DFT results

We ran r²SCAN on the (11-20) HfNb2VN4 surface (space group P3m1) (film 4.4 angstroms in thickness) and found that its surface energy σ is 2.5 J m⁻².
When the (1 1 0) TaCu2Al surface (space group P4mm) (film 8.0 angstroms in thickness) is calculated with PBEsol, the surface energy σ is 2.1 J m⁻².
When the (0 1 0) strontium carbonate surface (space group P21/m) (film 10.1 angstroms in thickness) is calculated with LDA (remark: doubtful: it includes the strain energy of another functional's geometry), the surface energy σ is 0.8 J m⁻².
When the (010) surface of Al5NP3As (space group Imm2) (3.8 Å film) is calculated with PET-OMat-S (machine-learned potential), the surface energy σ is 0.6 J m⁻².
We ran PBEsol on the (1 1 0) Ni2AgSi surface (space group P4/mmm) (film 9.7 angstroms in thickness) and found that its surface energy σ is 1.5 J m⁻².
When the (110) surface of FeZn (space group P4/mmm) (10.7 Å film) is calculated with HISS (remark: doubtful: it includes the strain energy of another functional's geometry), the surface energy σ is 1.5 J m⁻².
When the (1 0 0) aluminum arsenate surface (space group Cmmm) (film 12.0 angstroms in thickness) is calculated with r²SCAN, the surface energy σ is 2.5 J m⁻².
When the (0 0 1) RhCo surface (space group C2/m) (film 4.3 angstroms in thickness) is calculated with r²SCAN (remark: doubtful: it includes the strain energy of another functional's geometry), the surface energy σ is 2.2 J m⁻².
When the (11-20) SrLaZn2Si2 surface (space group P-3m1) (film 10.5 angstroms in thickness) is calculated with r2SCAN+D4, the surface energy σ is 1.3 J m⁻².
When the (1 0 1) TaRu3Ge2 surface (space group P4/mmm) (film 11.4 angstroms in thickness) is calculated with WC (remark: doubtful: it includes the strain energy of another functional's geometry), the surface energy σ is 2.1 J m⁻².
We ran r2SCAN+D3(BJ) on the (110) surface of V2MoSi (space group Ama2) (7.7 Å film) (remark: doubtful: it includes the strain energy of another functional's geometry) and found that its surface energy σ is 3.4 J m⁻².
We ran HSE06 on the (11-20) surface of RbLiHgF6 (space group P312) (10.8 Å film) (remark: doubtful: it includes the strain energy of another functional's geometry) and found that its surface energy σ is -0.2 J m⁻².
We ran BEEF-vdW on the (1 1 0) ordered Mg0.8Zn0.2In surface (space group P4/mmm) (film 6.7 angstroms in thickness) (remark: doubtful: it includes the strain energy of another functional's geometry) and found that its surface energy σ is 0.5 J m⁻².
When the (1 1 0) Co4PdNi surface (space group Amm2) (film 6.4 angstroms in thickness) is calculated with EAM (force field), the surface energy σ is 2.0 J m⁻².
When the (110) surface of MgGa5 (space group C2/m) (11.0 Å film) is calculated with PBEsol, the surface energy σ is 0.7 J m⁻².
We ran mBEEF on the (1 1 0) Zn3Al surface (space group P4/mmm) (film 9.8 angstroms in thickness) (remark: doubtful: it includes the strain energy of another functional's geometry) and found that its surface energy σ is 1.1 J m⁻².